[PET-OMat-S (machine-learned potential)] CuPtIr (P3m1): volume = 14.1 Å^3/atom